Calculated properties

At the HSE06 level, Li2SOH2 [Pmn2_1] shows a theoretical smallest direct gap of 4.531 eV.